Simulation summary

When PtSnS2Te2 (P3m1) is calculated with rVV10 (remark: doubtful: it relaxed to a cell whose proportions differ from the given one's by over 8%), the average volume per atom is 25.6 Å3/atom.
When AuBaSi3 (I4mm) is calculated with MACE-MPA-0 (machine-learned potential), the softest optical mode frequency at q = 0 (negative if unstable) is 92.26 1/cm.
We ran DFT (r2SCAN) on Al4Ru5Nb (P4/mmm) and found that its softest optical mode frequency at q = 0 (negative if unstable) is 76.06 1/cm.
We ran MACE-MPA-0 (machine-learned potential) on Cu2Sc2Ba3O5S2 (I4/mmm) and found that its elastic stiffness coefficient c44 is 43.76 GPa, its isotropic Poisson ratio (VRH) is 0.283, its longitudinal sound velocity v_l (polycrystalline) is 5.040 km/s, its shear sound speed (polycrystalline) is 2.771 km/s and its Debye temperature (elastic) is 357.4 K.